Ba2LuScAu2Te6 (C2/m); HSE06 (remark: doubtful: it includes the strain energy of another functional's geometry); energy relative to the composition-weighted average of BaScAuTe3 and BaLuAuTe3 in their Cmcm forms: -0.701 meV/atom